- an isolated pair of neutral Mn and As atoms, lowest electronic state found, relative to the separate atoms: scalar-relativistic r²SCAN (remark: not checked against measurements) pair potential V(r) at r = 0.6 Å 729.9 eV, pair potential V(r) at r = 0.7 Å 439.8 eV, pair potential V(r) at r = 0.8 Å 270.6 eV, pair potential V(r) at r = 0.9 Å 166.9 eV, pair potential V(r) at r = 1 Å 103.6 eV, pair potential V(r) at r = 1.1 Å 64.90 eV